Calculated properties

triclinic Sr2Sc2(B2O5)(BO3)2 (P-1); DFT-r2SCAN; elastic constant (C11): 272 GPa; elastic constant (C12): 78.9 GPa; elastic constant (C13): 90.9 GPa; elastic constant (C22): 226 GPa; elastic constant (C23): 74.4 GPa; elastic constant (C33): 146 GPa